Pb3Ge2Si in Imm2 by PET-MAD-S 1.6 (machine-learned potential) → minimum optical phonon frequency ω_min at the Γ point (imaginary modes negative) 41.24 1/cm
TiRhIrIn in F-43m by GGA-PBEsol → minimum optical phonon frequency ω_min at the Γ point (imaginary modes negative) 121.2 1/cm
Al4NP2Sb in P3m1 by PET-OMat-S (machine-learned potential) → minimum optical phonon frequency ω_min at the Γ point (imaginary modes negative) 47.96 1/cm
Al1 S4 W1 in Cmmm by optB88-vdW → minimum optical phonon frequency ω_min at the Γ point (imaginary modes negative) -128.8 1/cm
Ag1 Sn2 in Fm-3m, biaxially strained by -0.8% in the (111) plane by HSEsol → minimum optical phonon frequency ω_min at the Γ point (imaginary modes negative) 87.83 1/cm
N2O in Pnma, at 2 GPa by PET-OMAD-S+D3(BJ) (machine-learned potential) → minimum optical phonon frequency ω_min at the Γ point (imaginary modes negative) 45.01 1/cm
Al1 Ga2 N3 in P3m1, under 10 GPa pressure by GGA-PBEsol → minimum optical phonon frequency ω_min at the Γ point (imaginary modes negative) 117.7 1/cm, directionally averaged lattice thermal conductivity κ_L at room temperature 163.9 W/(m·K), κ_L perpendicular to c at room temperature 183.7 W/(m·K), lattice contribution to the c-axis thermal conductivity at room temperature 124.4 W/(m·K), orientation-averaged phonon thermal conductivity at room temperature for isotopically pure material 184.7 W/(m·K)
Al2 Cu1 Ga1 La1 in I4mm, biaxially strained by +3% in the (001) plane by r²SCAN → minimum optical phonon frequency ω_min at the Γ point (imaginary modes negative) 97.99 1/cm
Lu1 O4 W1 in P2/c, biaxially strained by +0.8% in the (010) plane by MACE-MPA-0 (machine-learned potential) → minimum optical phonon frequency ω_min at the Γ point (imaginary modes negative) 73.24 1/cm
Ag1 As1 Cu2 Se4 in I-42m by GGA-PBEsol → minimum optical phonon frequency ω_min at the Γ point (imaginary modes negative) 27.05 1/cm, directionally averaged lattice thermal conductivity κ_L at room temperature 1.426 W/(m·K), κ_L perpendicular to c at room temperature 1.555 W/(m·K), orientation-averaged phonon thermal conductivity at room temperature for isotopically pure material 1.430 W/(m·K)
Ag3 Pt1 in Pm-3m, +2% biaxial strain parallel to (111), zero out-of-plane strain by r²SCAN → minimum optical phonon frequency ω_min at the Γ point (imaginary modes negative) 98.70 1/cm
Cd4 S1 Se3 in Pmn2₁ by Hartree-Fock → minimum optical phonon frequency ω_min at the Γ point (imaginary modes negative) 43.68 1/cm
CaYZn2Ga4 in Amm2 by GGA-PBEsol → minimum optical phonon frequency ω_min at the Γ point (imaginary modes negative) 80.55 1/cm
Cu1 F1 Se1 Sr1 in P4/nmm, uniaxial [110] strain of +2%, laterally clamped by PET-OMAD-S (machine-learned potential) → minimum optical phonon frequency ω_min at the Γ point (imaginary modes negative) 40.88 1/cm
Be2 Cd1 Se4 Zn1 in I-4 by HSE → minimum optical phonon frequency ω_min at the Γ point (imaginary modes negative) 74.01 1/cm
LiCu3TiTe4 in P-43m by HSEsol+SOC → minimum optical phonon frequency ω_min at the Γ point (imaginary modes negative) 56.66 1/cm
Al1 Cu1 Li1 Sc1 in F-43m by r²SCAN → minimum optical phonon frequency ω_min at the Γ point (imaginary modes negative) 194.8 1/cm
Al1 Ga3 N4 in Cm by r²SCAN → minimum optical phonon frequency ω_min at the Γ point (imaginary modes negative) 114.5 1/cm
Cd1 F6 Pb1 in R-3, cell parameters taken from CdRhF₆ by r²SCAN → minimum optical phonon frequency ω_min at the Γ point (imaginary modes negative) 76.48 1/cm
Ga1 Ni1 Ru1 Zn1 in F-43m by HSE → minimum optical phonon frequency ω_min at the Γ point (imaginary modes negative) 203.0 1/cm
Cu2ZnSiS2Te2 in C2 by r²SCAN → minimum optical phonon frequency ω_min at the Γ point (imaginary modes negative) 68.28 1/cm
rock salt GaN, biaxially strained by -3% in the (111) plane by HSE → minimum optical phonon frequency ω_min at the Γ point (imaginary modes negative) 320.9 1/cm
IrGe in P213 by PET-OMAD-S (machine-learned potential) → minimum optical phonon frequency ω_min at the Γ point (imaginary modes negative) 84.44 1/cm
In2 Ni1 in Fm-3m by LDA → minimum optical phonon frequency ω_min at the Γ point (imaginary modes negative) 144.2 1/cm
Ir1 Ni5 in Cmmm, biaxially strained by -0.75% in the (010) plane by r²SCAN → minimum optical phonon frequency ω_min at the Γ point (imaginary modes negative) 145.6 1/cm
Ag8 F6 S1 in R-3, biaxially strained by +1% in the (10-10) plane by r²SCAN → minimum optical phonon frequency ω_min at the Γ point (imaginary modes negative) 26.58 1/cm
Pt2 Si2 Ti1 Zr1 in P-4m2 by r²SCAN → minimum optical phonon frequency ω_min at the Γ point (imaginary modes negative) 105.3 1/cm
Cd1 Cu4 O6 Sr1 in Pmm2, +3.6% biaxial strain parallel to (001), zero out-of-plane strain by MACE-MPA-0 (machine-learned potential) → minimum optical phonon frequency ω_min at the Γ point (imaginary modes negative) 48.48 1/cm
Be2HgZnSe4 in Cm by GGA-PBEsol → minimum optical phonon frequency ω_min at the Γ point (imaginary modes negative) 27.56 1/cm
WMoSi2C4 in P3m1 by r²SCAN → minimum optical phonon frequency ω_min at the Γ point (imaginary modes negative) 81.30 1/cm
Ge1 Si5 Sn4 in I-4m2 by r²SCAN → minimum optical phonon frequency ω_min at the Γ point (imaginary modes negative) 59.40 1/cm
YScCuIn in F-43m by SevenNet-l3i5 (machine-learned potential) → minimum optical phonon frequency ω_min at the Γ point (imaginary modes negative) -58.17 1/cm